First-principles data

LDA gives a Pd2Cu7(11-20) slab (space group P-31m, no. 162) (4.5 Å thick layer) (remark: doubtful: it includes the strain energy of another functional's geometry) an E_surf of 2.16 J/m2. GGA-PBEsol gives a Sr2Ni2Sn2N(010) slab (space group C2/m, no. 12) (6.2 Å thick layer) an E_surf of 1.09 J/m2.